{"compound": "Rb2P3", "space_group": "#69", "method": "HSE06+SOC", "undoped Seebeck coefficient at 600 K [μV/K]": -27, "undoped Seebeck coefficient at 900 K [μV/K]": 64}
{"compound": "Mg9Si5", "space_group": "#176", "method": "HSE06+SOC", "undoped Seebeck coefficient at 900 K [μV/K]": -39}
{"compound": "MoNiP8", "space_group": "#163", "method": "r²SCAN+SOC", "remark": "The undoped crystal's own electrons and holes change the coefficient by 10 μV/K or more up to 10²¹ per cm³ at 300 K, up to 10²¹ at 600 K and up to 10²¹ at 900 K, and the second set's often at heavier doping and lower temperature too. Those values hang on the overlap, and on giving electrons and holes the same relaxation time. r2SCAN can close a real gap", "undoped Seebeck coefficient at 600 K [μV/K]": 8, "undoped Seebeck coefficient at 900 K [μV/K]": 13}
{"compound": "BaSrAuN", "space_group": "#63", "method": "r²SCAN+SOC", "remark": "The undoped crystal's own electrons and holes change the coefficient by 10 μV/K or more up to 10¹⁹ per cm³ at 300 K, up to 10²⁰ at 600 K and up to 10²¹ at 900 K, and the second set's often at heavier doping and lower temperature too. Those values, of which some even have their sign reversed, hang on the gap, and on giving electrons and holes the same relaxation time. r2SCAN usually makes a gap too narrow", "undoped Seebeck coefficient at 300 K [μV/K]": -19}
{"compound": "Ca3GaAs3", "space_group": "Pnma", "method": "r²SCAN+SOC", "remark": "The undoped crystal's own electrons and holes change the coefficient by 10 μV/K or more up to 10¹⁹ per cm³ at 900 K, and the second set's often at heavier doping and lower temperature too. Those values hang on the gap, and on giving electrons and holes the same relaxation time. r2SCAN usually makes a gap too narrow. HSE06 gives these bands a gap of 0.95 eV", "Seebeck coefficient along c at zero doping and T = 300 K [μV/K]": 801}
{"compound": "LaBi3S6", "space_group": "#11", "method": "HSE06+SOC", "undoped Seebeck coefficient at 600 K [μV/K]": -192}
{"compound": "Bi2GeS4", "space_group": "R-3m", "method": "HSE06+SOC", "undoped Seebeck coefficient at 900 K [μV/K]": -24}
{"compound": "SrInAs", "space_group": "#62", "method": "r²SCAN+SOC", "remark": "The undoped crystal's own electrons and holes change the coefficient by 10 μV/K or more up to 10²⁰ per cm³ at 300 K, up to 10²⁰ at 600 K and up to 10²⁰ at 900 K, and the second set's often at heavier doping and lower temperature too. Those values, of which some even have their sign reversed, hang on the overlap, and on giving electrons and holes the same relaxation time. r2SCAN can close a real gap. HSE06 gives these bands no gap", "undoped Seebeck coefficient at 600 K [μV/K]": -6, "undoped Seebeck coefficient at 900 K [μV/K]": -2}
{"compound": "BiSbTe3", "space_group": "R3m", "method": "r²SCAN+SOC", "remark": "The undoped crystal's own electrons and holes change the coefficient by 10 μV/K or more up to 10¹⁹ per cm³ at 300 K, up to 10²⁰ at 600 K and up to 10²⁰ at 900 K, and the second set's often at heavier doping and lower temperature too. Those values hang on the gap, and on giving electrons and holes the same relaxation time. r2SCAN usually makes a gap too narrow. HSE06 gives these bands a gap of 0.06 eV", "S_a (undoped, 300 K) [μV/K]": 1, "S_a (undoped, 600 K) [μV/K]": 4, "S_a (undoped, 900 K) [μV/K]": 0}
{"compound": "Ba4BiPO", "space_group": "#107", "method": "HSE06+SOC", "undoped Seebeck coefficient at 300 K [μV/K]": -39}
{"compound": "Hg5SeS4", "space_group": "#156", "method": "r²SCAN+SOC", "remark": "The undoped crystal's own electrons and holes change the coefficient by 10 μV/K or more up to 10¹⁹ per cm³ at 300 K, up to 10²⁰ at 600 K and up to 10²⁰ at 900 K, and the second set's often at heavier doping and lower temperature too. Those values, of which some even have their sign reversed, hang on the gap, and on giving electrons and holes the same relaxation time. r2SCAN can close a real gap", "Seebeck coefficient along c at zero doping and T = 300 K [μV/K]": -108, "Seebeck coefficient along c at zero doping and T = 600 K [μV/K]": -126, "Seebeck coefficient along c at zero doping and T = 900 K [μV/K]": -129}
{"compound": "Mg2Ga2Se5", "space_group": "#164", "method": "HSE06+SOC", "undoped Seebeck coefficient at 600 K [μV/K]": -834}
{"compound": "V2MoO8", "space_group": "C2/m", "method": "HSE06+SOC", "thermopower S (undoped, best-conducting direction, 600 K) [μV/K]": -489, "thermopower S (undoped, best-conducting direction, 900 K) [μV/K]": -313, "thermopower S at 600 K (undoped, direction of second-highest electrical conductivity) [μV/K]": -663, "thermopower S at 900 K (undoped, direction of second-highest electrical conductivity) [μV/K]": -442, "intrinsic S at T = 600 K along the principal axis with the smallest σ [μV/K]": 1049, "intrinsic S at T = 900 K along the principal axis with the smallest σ [μV/K]": 838}
{"compound": "P2TeSe6", "space_group": "#146", "method": "r²SCAN+SOC", "remark": "The undoped crystal's own electrons and holes change the coefficient by 10 μV/K or more up to 10¹⁸ per cm³ at 900 K, and the second set's often at heavier doping and lower temperature too. Those values hang on the gap, and on giving electrons and holes the same relaxation time. r2SCAN usually makes a gap too narrow. HSE06 gives these bands a gap of 1.58 eV", "Seebeck coefficient along c at zero doping and T = 600 K [μV/K]": 44}
{"compound": "BaLaCuTe2Se", "space_group": "#63", "method": "HSE06+SOC", "thermopower S (undoped, b direction, 600 K) [μV/K]": -70}
{"compound": "Ba3Ta2S8", "space_group": "#10", "method": "HSE06+SOC", "undoped Seebeck coefficient at 600 K [μV/K]": -382}
{"compound": "Hf2TlC MAX phase", "method": "HSE06+SOC", "undoped Seebeck coefficient at 600 K [μV/K]": 5, "undoped Seebeck coefficient at 900 K [μV/K]": 8}
{"compound": "Cd5Te4Se", "space_group": "#156", "method": "HSE06+SOC", "Seebeck coefficient along c at zero doping and T = 600 K [μV/K]": -778, "Seebeck coefficient along c at zero doping and T = 900 K [μV/K]": -475}
{"compound": "BaS3", "space_group": "#18", "method": "r²SCAN+SOC", "remark": "The undoped crystal's own electrons and holes change the coefficient by 10 μV/K or more up to 10¹⁸ per cm³ at 900 K, and the second set's often at heavier doping and lower temperature too. Those values hang on the gap, and on giving electrons and holes the same relaxation time. r2SCAN usually makes a gap too narrow. HSE06 gives these bands a gap of 1.98 eV", "S_a (undoped, 600 K) [μV/K]": -320, "thermopower S (undoped, b direction, 600 K) [μV/K]": -852, "Seebeck coefficient along c at zero doping and T = 600 K [μV/K]": -693}
{"compound": "IrGa2", "space_group": "Cmcm", "method": "HSE06+SOC", "Seebeck coefficient along c at zero doping and T = 600 K [μV/K]": 8}
{"compound": "Ba3BN3", "space_group": "#123", "method": "HSE06+SOC", "undoped Seebeck coefficient at 600 K [μV/K]": -354}
{"compound": "BaLaAuSe2S", "space_group": "#63", "method": "HSE06+SOC", "undoped Seebeck coefficient at 900 K [μV/K]": -226}
{"compound": "TeSe5", "space_group": "#5", "method": "r²SCAN+SOC", "remark": "The undoped crystal's own electrons and holes change the coefficient by 10 μV/K or more up to 10¹⁸ per cm³ at 900 K, and the second set's often at heavier doping and lower temperature too. Those values hang on the gap, and on giving electrons and holes the same relaxation time. r2SCAN usually makes a gap too narrow. HSE06 gives these bands a gap of 1.30 eV", "thermopower S (undoped, best-conducting direction, 600 K) [μV/K]": -86, "thermopower S at 900 K (undoped, direction of second-highest electrical conductivity) [μV/K]": -32, "intrinsic S at T = 900 K along the principal axis with the smallest σ [μV/K]": -9}
{"compound": "Ag2TeS", "space_group": "#36", "method": "r²SCAN+SOC", "remark": "The undoped crystal's own electrons and holes change the coefficient by 10 μV/K or more up to 10²⁰ per cm³ at 300 K, up to 10²⁰ at 600 K and up to 10²¹ at 900 K, and the second set's often at heavier doping and lower temperature too. Those values, of which some even have their sign reversed, hang on the overlap, and on giving electrons and holes the same relaxation time. r2SCAN can close a real gap. HSE06 gives these bands no gap", "S_a (undoped, 600 K) [μV/K]": -2}
{"compound": "CaY2S4", "space_group": "#62", "method": "r²SCAN+SOC", "undoped Seebeck coefficient at 900 K [μV/K]": -489}
{"compound": "BaYAgSe2S", "space_group": "#63", "method": "HSE06+SOC", "S_a (undoped, 900 K) [μV/K]": -402, "thermopower S (undoped, b direction, 900 K) [μV/K]": -66, "Seebeck coefficient along c at zero doping and T = 900 K [μV/K]": -161}
{"compound": "Ba4MgSi2N6", "space_group": "Fddd", "method": "r²SCAN+SOC", "S_a (undoped, 900 K) [μV/K]": -618, "thermopower S (undoped, b direction, 900 K) [μV/K]": -188, "Seebeck coefficient along c at zero doping and T = 900 K [μV/K]": -895}
{"compound": "AlSe", "space_group": "#194", "method": "r²SCAN+SOC", "undoped Seebeck coefficient at 900 K [μV/K]": -93}
{"compound": "WMo2Se4S2", "space_group": "#156", "method": "r²SCAN+SOC", "remark": "The undoped crystal's own electrons and holes change the coefficient by 10 μV/K or more up to 10¹⁹ per cm³ at 900 K, and the second set's often at heavier doping and lower temperature too. Those values hang on the gap, and on giving electrons and holes the same relaxation time. r2SCAN usually makes a gap too narrow. HSE06 gives these bands a gap of 1.13 eV", "Seebeck coefficient along c at zero doping and T = 600 K [μV/K]": 812, "Seebeck coefficient along c at zero doping and T = 900 K [μV/K]": 421}
{"compound": "Ca2ZnP2", "space_group": "#36", "method": "r²SCAN+SOC", "Seebeck coefficient along c at zero doping and T = 600 K [μV/K]": -171}
{"compound": "Cs2LiVS4", "space_group": "#70", "method": "r²SCAN+SOC", "S_a (undoped, 900 K) [μV/K]": -196}
{"compound": "HgCd2O3", "space_group": "#44", "method": "HSE06+SOC", "Seebeck coefficient along c at zero doping and T = 300 K [μV/K]": -404, "Seebeck coefficient along c at zero doping and T = 600 K [μV/K]": -193, "Seebeck coefficient along c at zero doping and T = 900 K [μV/K]": -135}